Within DFT-r2SCAN, an O atom (bonded to 2 In and 2 Zn; 2.78 Å from the defect) at interstitial H (charge +1; as a hydroxyl; nearest metals Ga at 2.4 Å, Zn at 2.5 Å, Zn at 2.7 Å, Zn at 2.8 Å and Ga at 2.9 Å) in amorphous InGaZnO4 (remark: such values missed their lab check; a learned potential made the glass; includes a lasting rearrangement of the glass) is found to have a ¹⁷O C_Q of 3.06 MHz and a quadrupole asymmetry parameter η of 0.46.